1. gas-phase protonolysis TS for SiH2I2 + CH3CH(CH3)OH → SiH2IOCH(CH3)2 + HI, via the spin-singlet route: ωB97X-D3(BJ) H-I distance (forming bond) 2.19 Å, MBO of the forming H–I bond 0.29